DFT results

According to r2SCAN+rVV10, PrCe3Rb4S8 (space group R-3m) has an energy separation between the spin-up and spin-down valence band maxima of 0.03 eV and an E_CBM(opposite spin) − E_CBM of 0.03 eV.
According to r2SCAN+U, Co3Na5F14 (space group P2_1/c) has an energy separation between the spin-up and spin-down valence band maxima of 0.13 eV and an E_CBM(opposite spin) − E_CBM of 0.13 eV.
At the r2SCAN+U level, Pu2TlCl6 (space group C2/m) shows an energy separation between the spin-up and spin-down valence band maxima of 3.51 eV and an E_CBM(opposite spin) − E_CBM of 1.50 eV.
According to r2SCAN+rVV10, C18H20CuN6O14 (space group P-1) has an energy separation between the spin-up and spin-down valence band maxima of 0.25 eV and an E_CBM(opposite spin) − E_CBM of 0.03 eV.
According to r2SCAN+U, VLi5O4F (space group Cc) has an energy separation between the spin-up and spin-down valence band maxima of 2.63 eV and an E_CBM(opposite spin) − E_CBM of 0.73 eV.
At the DFT-r2SCAN level, V4ZnS8 (space group F-43m) shows an energy separation between the spin-up and spin-down valence band maxima of 0.05 eV and an E_CBM(opposite spin) − E_CBM of 0.19 eV.
According to DFT-r2SCAN, PuBeLaN3 (space group P-1) has an energy separation between the spin-up and spin-down valence band maxima of 0.86 eV and an E_CBM(opposite spin) − E_CBM of 0.27 eV.
At the r2SCAN+U level, SnCr2GeO8 (space group C2/m) shows an energy separation between the spin-up and spin-down valence band maxima of 0.52 eV and an E_CBM(opposite spin) − E_CBM of 2.03 eV.
According to r2SCAN+U, Li4Mn3Cr(PO4)4 (space group Pm) has an energy separation between the spin-up and spin-down valence band maxima of 1.71 eV and an E_CBM(opposite spin) − E_CBM of 0.66 eV.
At the DFT-r2SCAN level, Eu3Sb5O12 (space group I-43m) shows an energy separation between the spin-up and spin-down valence band maxima of 0.13 eV and an E_CBM(opposite spin) − E_CBM of 3.31 eV.
According to r2SCAN+U, CoFe3V2P6O24 (space group P1) has an energy separation between the spin-up and spin-down valence band maxima of 0.02 eV and an E_CBM(opposite spin) − E_CBM of 0.59 eV.
According to r2SCAN+rVV10, CeLiCs2At6 (space group Fm-3m) has an energy separation between the spin-up and spin-down valence band maxima of 0.86 eV and an E_CBM(opposite spin) − E_CBM of 0.90 eV.
According to r2SCAN+rVV10, NpPuBr5 (space group P21/m) has an energy separation between the spin-up and spin-down valence band maxima of 3.01 eV and an E_CBM(opposite spin) − E_CBM of 0.77 eV.
At the r2SCAN+U+rVV10 level, VLi2KCl6 (space group R-3) shows an energy separation between the spin-up and spin-down valence band maxima of 1.00 eV and an E_CBM(opposite spin) − E_CBM of 1.21 eV.
According to r2SCAN+U, Rb2KNpCl6 (space group P21/c) has an energy separation between the spin-up and spin-down valence band maxima of 2.45 eV and an E_CBM(opposite spin) − E_CBM of 0.78 eV.
According to r2SCAN+rVV10, UCuRbSe3 (space group Cmcm) has an energy separation between the spin-up and spin-down valence band maxima of 0.58 eV and an E_CBM(opposite spin) − E_CBM of 0.99 eV.